Calculated properties

Compound; System; Method; Result
isolated neutral C–Cl diatomic system; lowest of the calculated electronic states; scalar-relativistic r²SCAN; "splitting between the two lowest-energy electron configurations found (R = 0.2 Å) 0.21 eV; splitting between the two lowest-energy electron configurations found (R = 0.25 Å) 0.96 eV; splitting between the two lowest-energy electron configurations found (R = 0.6 Å) 0.61 eV; splitting between the two lowest-energy electron configurations found (R = 0.7 Å) 0.65 eV"
isolated neutral H–Y diatomic system; lowest of the calculated electronic states; scalar-relativistic r²SCAN; "splitting between the two lowest-energy electron configurations found (R = 0.6 Å) 0.28 eV; splitting between the two lowest-energy electron configurations found (R = 0.7 Å) 0.62 eV; splitting between the two lowest-energy electron configurations found (R = 0.8 Å) 0.83 eV; splitting between the two lowest-energy electron configurations found (R = 0.9 Å) 0.85 eV; splitting between the two lowest-energy electron configurations found (R = 1 Å) 0.79 eV; splitting between the two lowest-energy electron configurations found (R = 1.1 Å) 0.68 eV"